DFT results

Zr4InBiN2 (P-6m2) by r2SCAN => nearest neighbours (Zr–N) 2.27 Å, nearest neighbours (Zr–Bi) 3.08 Å, nearest neighbours (Zr–In) 3.13 Å
Y2Cr2O7 (I4_1/a) by r2SCAN+U => nearest neighbours (Cr–O) 1.89 Å, nearest neighbours (Y–O) 2.15 Å
Cs2TlCu2Cl7 (I4/mmm) by r2SCAN+rVV10 => nearest neighbours (Cu–Cl) 2.35 Å, nearest neighbours (Tl–Cl) 3.35 Å, nearest neighbours (Cs–Cl) 3.43 Å
RbBa2Os3O12 (R-3m) by r2SCAN => nearest neighbours (Os–O) 1.78 Å, nearest neighbours (Ba–O) 2.68 Å, nearest neighbours (Rb–O) 2.83 Å
BaAg2Al3 (C2/m) by r2SCAN => nearest neighbours (Ag–Al) 2.60 Å, nearest neighbours (Ba–Ag) 3.49 Å
YAgAu4 (P6/mmm) by r2SCAN => nearest neighbours (Au–Au) 2.71 Å, nearest neighbours (Ag–Au) 3.08 Å, nearest neighbours (Y–Ag) 3.09 Å
kovdorskite (Mg2(PO4)(OH)·3H2O) by r2SCAN => nearest neighbours (H–O) 0.96 Å, nearest neighbours (P–O) 1.54 Å, nearest neighbours (Mg–O) 2.04 Å
BaSrAg2Te2F2 (P4mm) by r2SCAN => nearest neighbours (Sr–F) 2.54 Å, nearest neighbours (Ba–F) 2.67 Å, nearest neighbours (Ag–Te) 2.89 Å
Eu3CrO6 (Cmc2_1) by r2SCAN => nearest neighbours (Cr–O) 1.77 Å, nearest neighbours (Eu–O) 2.23 Å
Tl5YBr8 (P1) by r2SCAN+rVV10 => nearest neighbours (Y–Br) 2.82 Å, nearest neighbours (Tl–Br) 3.11 Å
VMo5Si2 (P-4m2) by r2SCAN => nearest neighbours (V–Mo) 2.40 Å, nearest neighbours (Mo–Mo) 2.43 Å, nearest neighbours (Mo–Si) 2.67 Å
TiPt6Sn (P4/mmm) by r2SCAN => nearest neighbours (Pt–Pt) 2.75 Å, nearest neighbours (Ti–Pt) 2.75 Å, nearest neighbours (Pt–Sn) 2.81 Å